an unsupported (100) nanosheet comprising 6 cationic layers of antipolar Pbca-HfO2 (Miller indices referred to a 10.0 × 5.2 × 5.0 Å cell, under -3% biaxial strain, clean surfaces) was studied in r²SCAN+rVV10 (remark: not checked against measurements; it may have no barrier to the lower form; only metastable), where its bond length averaged over cation layer 1 as counted from each of the two surfaces equals 2.049 Å, its bond length averaged over cation layer 2 as counted from each of the two surfaces equals 2.085 Å and its bond length averaged over cation layer 3 as counted from each of the two surfaces equals 2.113 Å.
a vacuum-separated ZrO2 (010) slab containing 6 cation layers and constructed from the monoclinic structure (space group P21/c) (1 O replaced by 2 F apiece on each surface per 27 Å² cell) was studied in r²SCAN+rVV10 (remark: not checked against measurements), where its bond length averaged over cation layer 1 as counted from each of the two surfaces equals 2.099 Å, its bond length averaged over cation layer 2 as counted from each of the two surfaces equals 2.140 Å and its bond length averaged over cation layer 3 as counted from each of the two surfaces equals 2.144 Å.
a free-standing (011) slab of polar orthorhombic (Pca21) Hf0.5Zr0.5O2 with 8 cation layers (polar axis c, Hf and Zr in alternate planes, at +3% biaxial strain, bare, faces named by its polarization as cut) was studied in r²SCAN+rVV10 (remark: not checked against measurements; the film left that phase as it relaxed, and what it became depends on the search), where its average bond length d_avg in cation layer 1 counted from the face on the positive side of the polarization equals 2.118 Å, its average bond length d_avg in cation layer 2 counted from the face on the positive side of the polarization equals 2.137 Å, its average bond length d_avg in cation layer 3 counted from the face on the positive side of the polarization equals 2.111 Å, its average bond length d_avg in cation layer 4 counted from the face on the positive side of the polarization equals 2.120 Å, its average bond length d_avg in cation layer 5 counted from the face on the positive side of the polarization equals 2.120 Å and its average bond length d_avg in cation layer 6 counted from the face on the positive side of the polarization equals 2.111 Å.